hybrid DFT (HSE06) predicts that AuIn<sub>15</sub>As<sub>16</sub> [I-43m, #217] has a calculated electronic band gap of 0.00 eV.
the study of a defect (r²SCAN, against HSE06's band edges) predicts that H in an interstitial position (H<sub>i</sub>) in Li<sub>3</sub>TcN<sub>3</sub> [P2<sub>1</sub>/c, #14] has a ΔH<sub>f</sub> of the defect at E<sub>F</sub> = E<sub>VBM</sub> + E<sub>g</sub>/2 in its most favorable growth limit of 0.71 eV and an E<sub>f</sub>(H_i⁺, E<sub>F</sub> = E<sub>VBM</sub>) of -0.44 eV.
DFT (r2SCAN) gives a (201)-oriented surface of HfSnSe [P4/nmm, #129] a surface energy per unit area of 0.53 J/m².
HSE06 with spin-orbit coupling gives wurtzite InSb [P63mc] a calculated electronic band gap of 0.10 eV. In experiments on InSb (sphalerite, F-43m), the band gap is 0.18 eV (at Γ).
DFT (r2SCAN) gives BaAl<sub>3</sub>Si [I4mm, #107] an atomic volume of 22.5 Å³ per atom.
DFT (r2SCAN) gives W15Ru48Ir [Fmm2] an E<sub>form</sub> of -0.06 eV per atom.
G0W0@r²SCAN (with r²SCAN's spin-orbit coupling added) gives Al<sub>2</sub>SeS<sub>2</sub> [I4<sub>1</sub>md, #109] a calculated minimum direct band gap (G0W0+SOC) of 4.78 eV and a calculated energy difference between the lowest direct and fundamental quasiparticle gaps (G₀W₀ including spin–orbit coupling) of 0.10 eV.
r²SCAN+rVV10 predicts that Sr<sub>2</sub>Pt<sub>2</sub>In [C2/c, #15] has an E<sub>form</sub> of -0.89 eV per atom.